Computed values

## BaIr2Cd5 (Immm)
MACE-MPA-0 (machine-learned potential) results
heat of formation: -0.07 eV per atom

## PbMgSe2 (Pmmn), +4.5% shear strain between [010] and [100]
HSE results
calculated band-gap energy: 1.50 eV

## Sr₂HgAsSb (Cmc2₁, #36)
Hartree-Fock results
calculated Eg (direct): 4.892 eV

## CaIr₂In₉ (P6/mmm, #191)
TM results
remark: doubtful: it includes the strain energy of another functional's geometry
heat of formation: -0.20 eV per atom

## Bi₆Se₄S₂Te₃ (Cm, #8)
r2SCAN+D3(BJ) results
heat of formation: -0.35 eV per atom

## Cu₄PbSiS₄Se₂ (Cm, #8), biaxial ε∥ = -3.6%, (001) plane
DFT-LDA results
average DOS within approximately ±0.4 eV of the Fermi level: 0.333 states/eV per atom

## CaCrO₂ (P4/mmm, #123)
optB88-vdW results
remark: not the ground state
magnetic moment: 0.75 μ_B/atom

## C₁₄H₁₆Cu₂N₈S₄ (P1̄, #2), P = 0.5 GPa
MN15 results
calculated band-gap energy: 3.46 eV

## ReNiSn (P4̄3m, #215)
MS0 results
average DOS within approximately ±0.4 eV of the Fermi level: 0.918 states/eV per atom
electron spin polarization in an energy window around EF: 4.91 %
highest spin magnetic moment among all atomic sites: 0.396 μ_B

## C₃I₃N₃ (R3̄c, #167), P = 3 GPa
DFT-LDA results
electron effective mass m*: 0.73 m_e

## Ge₂N₂O (Cmc2₁, #36), ε_[010] = -2%, uniaxial
mBJ results
electron effective mass m*: 0.39 m_e

## ordered LaTa₀.₅Nb₀.₅O₄ (P2, #3)
MACE-MPA-0 (machine-learned potential) results
volume: 14.1 Å³ per atom